Calculated properties

compound; space group; case; theory; remark; dissociation barrier of adsorbed H2O (MLIP, on MLIP-relaxed structures) [eV]; energy of the H2O dissociation transition state, optimised and evaluated with a machine-learned interatomic potential [eV]
Hf5N6; No. 164; (0001) face; PET-MAD, on structures that it relaxed and DFT didn't; on (0001), O next to Hf, H to Hf and N; 0.27; -0.21
Bi2Sc3Zr3N4; Pnnm; (010) surface; PET-MAD, on structures that it relaxed and DFT didn't; on (010), O next to Sc and Zr, H to Bi and Sc; 0.11; -1.03